Calculated properties

We ran HSE06 on the Si(Hf)–Li(i) complex in monoclinic hafnia (space group P21/c, #14) (charge 0, spin 1/2, about C1 symmetry, nucleus: O with 1 Si at 1.64 Å and 2 Hf at 2.10 to 2.18 Å, 1.64 Å from the atom with the most spin) (remark: this charge is never the stable one) and found that its ¹⁷O A-tensor eigenvalue of smallest magnitude is -31.3 MHz, its ¹⁷O principal hyperfine coupling constant (middle by magnitude) is -32.1 MHz, its ¹⁷O principal hyperfine coupling constant (largest in magnitude) is -60.2 MHz and its core-polarization contribution to the ¹⁷O isotropic hyperfine coupling constant is 6.98 MHz.